Calculations on HfTa2Si3C6 [P3m1] with PET-OMAD-S (machine-learned potential) yield a Voigt–Reuss–Hill shear modulus of 72.73 GPa, an aggregate Young's modulus Y (VRH) of 193.9 GPa, a c$_{11}$ of 332.9 GPa, a c$_{12}$ of 109.2 GPa, a c$_{13}$ of 128.7 GPa and a c$_{33}$ of 343.7 GPa.
With GGA-PBEsol, we obtain for Al3NP2 [P3m1] a bulk modulus B of 102 GPa.